Task: estimate the HSE06 hybrid DFT result for SbBr₄Cl [P1̄, no. 2].
Answer: computed energy gap 1.75 eV